DFT results

| formula | space group | system | theory | electron effective mass [m0] |
|---|---|---|---|---|
| NaTaSO<sub>2</sub> | P4/mmm, #123 | (110) biaxial strain, ε = -1% | LDA | 0.25 |
| KLaHf<sub>2</sub>O<sub>6</sub> | Amm2, #38 | - | vdW-DF-cx | 0.61 |